Formula & Space group & System & Method & Result \\
\hline
InCuMg & F-43m, no. 216 & - & r²SCAN & average volume per atom 20.0 Å^3/atom \\
Cu3Mg3S4Te2 & P3m1, no. 156 & at p = 4 GPa & r²SCAN & ΔV/V -5.980 % \\
Li6PO5I & F-43m, no. 216 & - & SevenNet-l3i5 (machine-learned potential) & VRH shear modulus G 32.37 GPa; VRH Young's modulus 81.31 GPa; elastic tensor component C11 96.46 GPa; elastic tensor component C12 34.99 GPa; elastic tensor component C44 33.51 GPa; Poisson's ratio νH in the Hill approximation 0.256 \\
RuNiPd8V2 & C2/m, no. 12 & [010] axis strained uniaxially by +2.4% & GGA-PBEsol & softest optical mode frequency at q = 0 (negative if unstable) -59.65 cm-1 \\